Calculated properties

tantalum hemicarbide (Ta2C) in P-3m1, vacancy-mediated migration of Bi, on the Ta sublattice, in a pair with one Ta vacancy | PBEsol on r2SCAN geometries (remark: not checked against measurements; activation energies built on it missed their lab check) | migration barrier within the (001) plane: 5.43 eV | upper limit on the migration energy for diffusion in all three dimensions: 7.41 eV | energy of the highest solute–vacancy exchange transition state above the lowest-energy solute–vacancy pair: 5.43 eV